Task: estimate the r²SCANh, of the electrons alone, at long wavelengths result for LiTiOF$_{3}$ (#4).
Answer: Δn 0.245 and optical refractive index 1.724